Simulation summary

r2SCAN+SOC gives holes in AgScSnS4 (Imma) (remark: The undoped crystal's own electrons and holes change the coefficient by 10 μV/K or more up to 10¹⁹ per cm³ at 600 K and up to 10²⁰ at 900 K, and the second set's often at heavier doping and lower temperature too. Those values, of which some even have their sign reversed, hang on the gap, and on giving electrons and holes the same relaxation time. r2SCAN usually makes a gap too narrow. HSE06 gives these bands a gap of 0.92 eV) a S at carrier concentration 1e+18 cm⁻³ and T = 600 K of -8 μV/K, a S at carrier concentration 1e+19 cm⁻³ and T = 600 K of 428 μV/K, a S at carrier concentration 1e+20 cm⁻³ and T = 600 K of 284 μV/K and a S at carrier concentration 1e+21 cm⁻³ and T = 600 K of 125 μV/K.